First-principles data

Mo13S25 (Pmma) was studied in r²SCAN+D4, where its calculated density equals 4.87 g/cm3, its formation energy with respect to competing phases equals 40 meV per atom and its DOS at the Fermi level equals 0.06 per eV per atom.
monoclinic BaSr3HfSnO7S (C2/m) was studied in r²SCAN, where its calculated density equals 6.05 g/cm3, its formation energy with respect to competing phases equals 22 meV per atom and its cohesion energy equals 5.81 eV per atom.
NdTa3O9 (Pmc21) (no spin) was studied in r²SCAN, where its calculated density equals 7.71 g/cm3.
Within r²SCAN+D4, trigonal Ge3I4Br2 (P-3m1) is found to have a calculated density of 4.79 g/cm3 and a formation energy with respect to competing phases of 14 meV per atom.
NaYS2 (R-3m) was studied in r²SCAN+rVV10, where its calculated density equals 3.27 g/cm3, its formation energy with respect to competing phases equals -150 meV per atom and its cohesion energy equals 5.06 eV per atom.
Within r²SCAN+rVV10, tetragonal K4Na14Ba9O18 (P4mm) is found to have a calculated density of 4.29 g/cm3, a formation energy with respect to competing phases of 10 meV per atom and a cohesion energy of 3.95 eV per atom.
Within r²SCAN+rVV10, chalcopyrite AgInS2 is found to have a calculated density of 4.91 g/cm3, a formation energy with respect to competing phases of -10 meV per atom and a cohesion energy of 3.55 eV per atom. Experiment gives it a density of 5 g/cm³ (chalcopyrite, X-ray).
Within r²SCAN, Y3Pd20Ge6 (Fm-3m) is found to have a calculated density of 9.86 g/cm3, a formation energy with respect to competing phases of 11 meV per atom, a cohesion energy of 4.74 eV per atom and a DOS at the Fermi level of 0.38 per eV per atom.
orthorhombic Rb2CoSe2 (Ibam) was studied in r²SCAN+rVV10, where its calculated density equals 4.16 g/cm3, its formation energy with respect to competing phases equals -49 meV per atom and its cohesion energy equals 3.40 eV per atom.
trigonal Ni4Re2O11 (P321) was studied in r²SCAN+U+rVV10, where its calculated density equals 5.98 g/cm3 and its formation energy with respect to competing phases equals 108 meV per atom.
orthorhombic BaV2O6 (Pmc2_1) was studied in r²SCAN, where its calculated density equals 3.65 g/cm3, its formation energy with respect to competing phases equals 32 meV per atom and its cohesion energy equals 5.97 eV per atom.
orthorhombic ordered NbGaGe0.5Si0.5 (Amm2) was studied in r²SCAN, where its calculated density equals 7.45 g/cm3, its formation energy with respect to competing phases equals 24 meV per atom, its cohesion energy equals 4.92 eV per atom and its DOS at the Fermi level equals 0.21 per eV per atom.
Within r²SCAN+rVV10, orthorhombic KCoGa4 (Pmma) is found to have a calculated density of 5.24 g/cm3, a formation energy with respect to competing phases of 124 meV per atom, a cohesion energy of 3.11 eV per atom and a DOS at the Fermi level of 0.42 per eV per atom.
orthorhombic B3ON2F (Pnma) was studied in r²SCAN+rVV10, where its calculated density equals 2.32 g/cm3, its formation energy with respect to competing phases equals 28 meV per atom and its cohesion energy equals 6.58 eV per atom.
Within r²SCAN, tetragonal ZnIn2GeN4 (I-42m) is found to have a calculated density of 6.57 g/cm3 and a cohesion energy of 3.83 eV per atom.
trigonal TiO2 (P321) was studied in GGA-PBEsol, where its calculated density equals 4.36 g/cm3 and its formation energy with respect to competing phases equals 41 meV per atom. When TiO2 (rutile, P42/mnm) is measured, the density is 4260 kg/m³ (298 K).